Calculated properties

Task: estimate the r²SCAN+rVV10 result for Ca2BiAt (R-3m).
Answer: mean atoms-in-molecules (AIM) basin volume for Ca 16.2 Å3, mean atoms-in-molecules (AIM) basin volume for Bi 56.1 Å3 and mean atoms-in-molecules (AIM) basin volume for At 57.0 Å3

Task: estimate the r2SCAN result for SrMg$_{11}$Cu (No. 12).
Answer: mean atoms-in-molecules (AIM) basin volume for Sr 22.5 Å3, mean atoms-in-molecules (AIM) basin volume for Mg 17.3 Å3 and mean atoms-in-molecules (AIM) basin volume for Cu 60.0 Å3

Task: estimate the r2SCAN result for BaSrCaMg (No. 99).
Answer: mean atoms-in-molecules (AIM) basin volume for Ba 40.5 Å3, mean atoms-in-molecules (AIM) basin volume for Sr 29.6 Å3, mean atoms-in-molecules (AIM) basin volume for Ca 59.8 Å3 and mean atoms-in-molecules (AIM) basin volume for Mg 53.3 Å3

Task: estimate the r2SCAN result for CuAu$_{4}$Zn$_{5}$ (No. 123).
Answer: mean atoms-in-molecules (AIM) basin volume for Cu 12.9 Å3, mean atoms-in-molecules (AIM) basin volume for Au 19.9 Å3 and mean atoms-in-molecules (AIM) basin volume for Zn 11.5 Å3

Q: What does r²SCAN+rVV10 give for C$_{11}$H$_{8}$FNO (No. 2)?
A: The mean atoms-in-molecules (AIM) basin volume for C is 10.0 Å3, the mean atoms-in-molecules (AIM) basin volume for H is 6.0 Å3, the mean atoms-in-molecules (AIM) basin volume for O is 18.1 Å3, the mean atoms-in-molecules (AIM) basin volume for N is 13.2 Å3 and the mean atoms-in-molecules (AIM) basin volume for F is 15.4 Å3.

Q: What does r2SCAN give for Sc5SiS4 (I4/m)?
A: The mean atoms-in-molecules (AIM) basin volume for Sc is 10.9 Å3, the mean atoms-in-molecules (AIM) basin volume for Si is 28.2 Å3 and the mean atoms-in-molecules (AIM) basin volume for S is 25.1 Å3.

Task: estimate the r²SCAN+U result for V2O3(OH) (Pm).
Answer: mean atoms-in-molecules (AIM) basin volume for V 7.4 Å3, mean atoms-in-molecules (AIM) basin volume for O 11.8 Å3 and mean atoms-in-molecules (AIM) basin volume for H 1.4 Å3

Q: What does r²SCAN+U+rVV10 give for HgFeO$_{3}$ (No. 11)?
A: The mean atoms-in-molecules (AIM) basin volume for Hg is 19.2 Å3, the mean atoms-in-molecules (AIM) basin volume for Fe is 8.4 Å3 and the mean atoms-in-molecules (AIM) basin volume for O is 13.6 Å3.

Task: estimate the r2SCAN result for TiVSi$_{2}$As$_{2}$ (No. 99).
Answer: mean atoms-in-molecules (AIM) basin volume for Ti 9.7 Å3, mean atoms-in-molecules (AIM) basin volume for V 10.0 Å3, mean atoms-in-molecules (AIM) basin volume for Si 15.4 Å3 and mean atoms-in-molecules (AIM) basin volume for As 19.6 Å3

Q: What does r2SCAN give for Zr$_{2}$Zn$_{3}$Al$_{3}$ (No. 47)?
A: The mean atoms-in-molecules (AIM) basin volume for Zr is 15.6 Å3, the mean atoms-in-molecules (AIM) basin volume for Zn is 17.5 Å3 and the mean atoms-in-molecules (AIM) basin volume for Al is 16.4 Å3.

Q: What does r²SCAN+U+rVV10 give for cesium tetrachlorocobaltate(II) (Cs$_{2}$CoCl$_{4}$) (No. 62)?
A: The mean atoms-in-molecules (AIM) basin volume for Cs is 37.9 Å3, the mean atoms-in-molecules (AIM) basin volume for Co is 12.7 Å3 and the mean atoms-in-molecules (AIM) basin volume for Cl is 34.1 Å3.

Q: What does r²SCAN+rVV10 give for Rb$_{3}$K$_{3}$MgI$_{8}$ (No. 166)?
A: The mean atoms-in-molecules (AIM) basin volume for Rb is 29.9 Å3, the mean atoms-in-molecules (AIM) basin volume for K is 23.1 Å3, the mean atoms-in-molecules (AIM) basin volume for Mg is 7.0 Å3 and the mean atoms-in-molecules (AIM) basin volume for I is 58.0 Å3.